DFT results

We ran HSE on Mg2CdZnTe4 in #8 and found that its formation enthalpy is -0.81 eV per atom.
We ran PET-OMat-S (machine-learned potential) on LaRuIrB2 in I-4m2 and found that its formation enthalpy is -0.60 eV per atom.